First-principles data

a-SiO$_2$ with a surface OH coverage of 4.1 per nm², reaction O-H* + MoCl5 → O-MoCl4* + HCl at a full inhibitor layer of (dimethylamino)dimethyl(octyl)silane (bound by SiMe2(nOct)(NMe2) + H* → SiC10H23* + C2H7N; 2.8 per nm²), less one molecule per cell,, surface cell area 1.45 nm², p = 10 Pa / transition-state theory on rev-vdW-DF2//r²SCAN+rVV10 (remark: not checked against measurements; one patch of a glass that a learned potential made; the reference layer relaxed to a lower form; the slab has a lower form; with estimated vibrations) / log10 of the net rate per site in s⁻¹, ignoring competing reactions (250 °C): -3.1 / log10 of the net rate per site in s⁻¹, ignoring competing reactions (400 °C): -2.9 / log10 of the net rate per site in s⁻¹, ignoring competing reactions (550 °C): -2.7
clean W(110) surface, HfCl4 adsorbed on a full inhibitor layer of octylphosphonic acid (bound by OctPO3H2 → PC8H18O3* + ½ H2; 5.4 per nm²), surface cell area 1.48 nm², p = 10 Pa / transition-state theory on r²SCAN+rVV10 (remark: not checked against measurements; with estimated vibrations) / log10 of the equilibrium fractional coverage by the intact molecule, ignoring reactions (250 °C): -8.9
clean TiN (100) facet, (1,3-cyclohexadiene)(p-cymene)ruthenium adsorbed on a full inhibitor layer of aniline (bound by aniline → C6H6N* + ½ H2; 4.5 per nm²), simulation cell cross-section 1.78 nm² / r²SCAN+rVV10 (remark: not checked against measurements) / molecular adsorption energy (negative if bound): -0.63 eV
clean Cu(111) surface, H2 adsorbed on a full inhibitor layer of thiophene (bound by thiophene → C4H3S* + ½ H2; 4.7 per nm²), simulation cell cross-section 1.48 nm² / RPBE//r²SCAN+rVV10 (remark: r2SCAN+rVV10 missed its lab check on layers' densities and losses) / molecular adsorption energy (negative if bound): 0.01 eV
a-HfO$_2$ with a surface OH coverage of 6.7 per nm², reaction [C4H7O2]* + HfCl4 → Cl* + [C4H7O2]HfCl3* at a full inhibitor layer of butanoic acid (bound by nPrCOOH + OH* → C4H7O2* + H2O; 5.0 per nm²), surface cell area 1.19 nm², p = 10 Pa / transition-state theory on r²SCAN+rVV10 (remark: not checked against measurements; a higher saddle may lie on the way; an unconfirmed saddle; one patch of a glass that a learned potential made; with estimated vibrations) / log10 of the prefactor of the reaction from the adsorbed state in s⁻¹ (250 °C): 11.4 / log10 of the rate constant of the reaction from the adsorbed state in s⁻¹ (250 °C): 5.6
clean Mo(110) surface, MoF6 adsorbed on a full inhibitor layer of butylphosphonic acid (bound by BuPO3H2 → PC4H10O3* + ½ H2; 5.9 per nm²), simulation cell cross-section 1.54 nm² / transition-state theory on rev-vdW-DF2//r²SCAN+rVV10 (remark: not checked against measurements; each molecule is taken to wait as the bound ion; the adsorbed precursor is ionized, so this holds only at about one per cell; with estimated vibrations) / Arrhenius activation energy of molecular desorption (400 °C): 1.15 eV / log10 of the rate constant of molecular desorption in s⁻¹ (250 °C): 4.2 / log10 of the rate constant of molecular desorption in s⁻¹ (400 °C): 6.7 / log10 of the rate constant of molecular desorption in s⁻¹ (550 °C): 8.2
bare Ru(0001), reaction HfCp2Me2 → C12H15Hf* + H* (by C-H scission; HfCp2Me2 = bis(cyclopentadienyl)dimethylhafnium) at a full inhibitor layer of butanethiol (bound by BuSH → C4H9S* + ½ H2; 5.7 per nm²), less one molecule per cell,, 1.57 nm² cell / optB88-vdW//r²SCAN+rVV10 (remark: not checked against measurements; an unconfirmed saddle; the inhibitors move aside, over an unknown barrier) / transition-state energy (relative to the separated reactants): 1.30 eV / activation barrier (from the adsorbed state): 2.20 eV / shift of the transition-state energy by the inhibitor (inhibited less uninhibited surface, each at its best site): 2.27 eV
bare Co(0001), reaction C5H7O2* + H2O → Hacac + OH* at a full inhibitor layer of acetylacetone (enol) (bound by Hacac → C5H7O2* + ½ H2; 2.7 per nm²), 1.47 nm² cell / r²SCAN+rVV10 / Bader charge of the reacting H atom at the transition state: 0.65 e